First-principles data

crystal  case  method  remark  result
isolated neutral Rb–Xe diatomic system  Φ = V/VC, with VC the bare-nucleus Coulomb repulsion, lowest electronic state found  scalar-relativistic r2SCAN  not checked against measurements  ratio of the interatomic potential to the unscreened nuclear Coulomb repulsion at 2.2 Å 0.000515; ratio of the interatomic potential to the unscreened nuclear Coulomb repulsion at 2.4 Å 0.000309; ratio of the interatomic potential to the unscreened nuclear Coulomb repulsion at 2.6 Å 0.000182; ratio of the interatomic potential to the unscreened nuclear Coulomb repulsion at 2.8 Å 0.000105; ratio of the interatomic potential to the unscreened nuclear Coulomb repulsion at 3 Å 6.06e-05; ratio of the interatomic potential to the unscreened nuclear Coulomb repulsion at 3.25 Å 3.04e-05
the gas-phase silylation SiH3N(CH3)2 + Si2H6 → CH3N(CH3)SiH2SiH3 + SiH4  -  ωB97X-D3(BJ)  -  bond length r(Si–H) (reactant 1, reacting bond) 1.49 Å; Mayer bond order (MBO) of the reactive Si–H bond in the first reactant 0.95; Hirshfeld partial charge on the Si atom of the first reactant 0.34 e; silicon-silicon internuclear separation in the reacting bond of the second reactant 2.33 Å; Si–Si Mayer BO (reacting bond of reactant 2) 0.95; Hirshfeld charge q(Si) at the reaction centre of the second reactant 0.2 e
dried amorphous SiO2 surface exposing strained Si sites (free OH density 1.4 nm⁻²)  methylsilane adsorbed, 1.45 nm² periodic slab, gas held at 10 Pa  transition-state theory on HSE06-D3(BJ)//r2SCAN+rVV10  not checked against measurements; one patch of a glass that a learned potential made; the slab has a lower form  log10 of the fractional coverage of physisorbed or chemisorbed intact molecules in equilibrium with the gas at 250 °C, not counting reactions -6.6
amorphous Ga2O3  O atom (neighbours Ga at 1.88 Å (which has 3 O), Ga at 1.92 Å (5 O), Ga at 1.93 Å (5 O); 2.9 Å from the defect) at an O vacancy (charge +1; the missing O was bonded to 3 Ga; nearest metals Ga at 1.8 Å, Ga at 1.9 Å, Ga at 2.2 Å, Ga at 3.4 Å and Ga at 3.5 Å)  r²SCAN  a learned potential made the glass; this form is never the stable one in HSE06  s-channel spin population in the atom's projector augmented-wave sphere 0.007 electrons; p-electron spin moment of the atom within its PAW sphere 0.069 electrons